Simulation summary

Formula	Case	Theory	Remark	Result
splitting of CH3OH* into co-products CH3* and OH* on the (100) face of rhodium	-	rev-vdW-DF2	this method missed its lab check	Ea from the adsorbed reactant 1.38 eV; transition-state energy referenced to the vapour-phase reactant 0.71 eV
reaction MoH2Cp2* → MoHCp2* + H* on Mo(110) precovered with 1.7 (Cp) per nm²	lateral cell area: 1.75 nm²	optB88-vdW//rev-vdW-DF2	the same calculation in rev-vdW-DF2 missed its lab check on clean surfaces' barriers; an adsorbate's ring lies on the surface, and has nearly left its metal	Ea from the adsorbed reactant 0.21 eV
reaction Ru(cymene)(chd)* → Ru(cyclo[C(C(CH3)2)CHCHC(CH3)CHCH])(chd)* + H* on Ru(0001) precovered with 5.7 CO per nm²	1.59 nm² cell, chd: 1,3-cyclohexadiene, cymene: p-cymene	r²SCAN+rVV10//rev-vdW-DF2	the same calculation in rev-vdW-DF2 missed its lab check on clean surfaces' barriers	Ea from the adsorbed reactant 0.55 eV; coverage-induced shift of the transition-state energy from its clean-surface value, both relative to the gas phase 0.07 eV
CHCHCCHCH(ads) → CHCHCCHC(ads) + H(ads) on Al-terminated NiAl(100)	-	r²SCAN+rVV10//rev-vdW-DF2	the same calculation in rev-vdW-DF2 missed its lab check	Ea from the adsorbed reactant 2.15 eV
loss of one H atom from adsorbed N2H4 to the Ir(211) surface, leaving NH2NH* and H*, at a NH precoverage of 9.1 per nm²	lateral cell area: 1.09 nm²	RPBE//rev-vdW-DF2	the layer rearranges into a higher form than its reference, and a lower one may exist	Ea from the adsorbed reactant 1.23 eV; reverse reaction barrier with respect to separately adsorbed products 0.81 eV; coverage-induced shift of the transition-state energy from its clean-surface value, both relative to the gas phase 1.51 eV
reaction Cu(P(CH3)3)(acac)* → Cu(P(CH3)3)* + acac* on Al/Cu-terminated η2-CuAl(001) (axes b < c < a)	acac: acetylacetonate	rev-vdW-DF2	this method missed its lab check	Ea from the adsorbed reactant 0.29 eV; transition-state energy referenced to the vapour-phase reactant -2.98 eV
surface reaction AlHCl* → AlCl* + H* over θ-CuAl2(101) (Al/Cu termination)	-	optB88-vdW//rev-vdW-DF2	the same calculation in rev-vdW-DF2 missed its lab check	Ea from the adsorbed reactant 0.41 eV
dissociation of adsorbed SiHCl3 into adsorbed SiHCl2 and Cl on O-covered, Si-terminated tetragonal MoSi2(112) (12.1 O nm⁻²)	lateral cell area: 1.24 nm²	optB88-vdW//rev-vdW-DF2	the same calculation in rev-vdW-DF2 missed its lab check on clean surfaces' barriers; the surface itself rearranges; the layer has a lower arrangement that the search missed; may include a further rebuilding of the surface; the barrier may be too low, as DFT didn't follow the whole path	Ea from the adsorbed reactant 1.23 eV; reverse reaction barrier with respect to separately adsorbed products 1.45 eV